Computed values

[r2SCAN meta-GGA] Zn5Se4S (R3m, rhombohedral): ionisation energy of a hydrogen-like donor = 23.6 meV, orbit radius of a donor electron in the hydrogenic model = 32.5 angstrom, effective static dielectric constant seen by a point charge = 9.3
[r2SCAN meta-GGA] zinc-blende ZnS (F-43m): ionisation energy of a hydrogen-like donor = 39.8 meV, orbit radius of a donor electron in the hydrogenic model = 21.1 angstrom, effective static dielectric constant seen by a point charge = 8.5
[r2SCAN+rVV10] Hg2Cd2ZnTe5 (I-4m2, tetragonal): ionisation energy of a hydrogen-like donor = 3.0 meV, orbit radius of a donor electron in the hydrogenic model = 163.2 angstrom, effective static dielectric constant seen by a point charge = 14.7
[r2SCAN meta-GGA] Ga2Si2O7 (C2/c, monoclinic): ionisation energy of a hydrogen-like donor = 136.7 meV, orbit radius of a donor electron in the hydrogenic model = 7.2 angstrom, effective static dielectric constant seen by a point charge = 7.4
[r2SCAN+rVV10] CaGeSe2 (Pm, monoclinic): ionisation energy of a hydrogen-like donor = 8.6 meV, orbit radius of a donor electron in the hydrogenic model = 33.4 angstrom, effective static dielectric constant seen by a point charge = 25.3
[r2SCAN+rVV10] K2Ga4O7 (C2/c, monoclinic): ionisation energy of a hydrogen-like donor = 88.4 meV, orbit radius of a donor electron in the hydrogenic model = 9.0 angstrom, effective static dielectric constant seen by a point charge = 9.8
[r2SCAN meta-GGA] In3GaO6 (R-3): ionisation energy of a hydrogen-like donor = 26.3 meV, orbit radius of a donor electron in the hydrogenic model = 24.0 angstrom, effective static dielectric constant seen by a point charge = 11.3
[r2SCAN+rVV10] Ag2SnTeS2 (Imm2, orthorhombic): ionisation energy of a hydrogen-like donor = 8.2 meV, orbit radius of a donor electron in the hydrogenic model = 71.0 angstrom, effective static dielectric constant seen by a point charge = 12.3
[r2SCAN meta-GGA] PbTi2O6 (C2/m): ionisation energy of a hydrogen-like donor = 12.6 meV, orbit radius of a donor electron in the hydrogenic model = 17.9 angstrom, effective static dielectric constant seen by a point charge = 31.4
[r2SCAN+rVV10] MgCd3Te4 (Amm2, orthorhombic): ionisation energy of a hydrogen-like donor = 18.8 meV, orbit radius of a donor electron in the hydrogenic model = 40.3 angstrom, effective static dielectric constant seen by a point charge = 9.5
[r2SCAN+rVV10] 2H-MoS2 (P6_3/mmc, hexagonal): ionisation energy of a hydrogen-like donor = 72.2 meV, orbit radius of a donor electron in the hydrogenic model = 9.1 angstrom, effective static dielectric constant seen by a point charge = 11.1
[r2SCAN meta-GGA] TeSe (P1): ionisation energy of a hydrogen-like donor = 10.4 meV, orbit radius of a donor electron in the hydrogenic model = 43.4 angstrom, effective static dielectric constant seen by a point charge = 16.0